When the etch step (*O)SiF3 + HF(g) + HF(g) → *OH + HF(g) + SiF4(g) (HF breaking the last Si-O back bond, with a second HF as the proton's relay; once the site has reacted with 2 HF) on amorphous SiO2 with 1.4 free OH per nm² (at the Si that starts bonded to F at 1.56, F at 1.57, F at 1.58 and O at 1.59 Å, whose 1.59 Å bond breaks, 1.45 nm² cell) is calculated with rev-vdW-DF2//r²SCAN+rVV10 (remark: not checked against measurements; one patch of a glass that a learned potential made; one site of one small amorphous model; the surface is metastable, as it has a lower form), the E_coads (both molecules before reaction, negative when bound) is -1.21 eV, the ΔE (separated reactants → separated products) is -0.07 eV, the net energy change from separated reactants to separated products at the best site located is -0.15 eV, the reaction energy ΔEr (free reactants to adsorbed products, desorption excluded) is -0.93 eV and the ΔE for desorbing both volatile reaction products is 0.87 eV.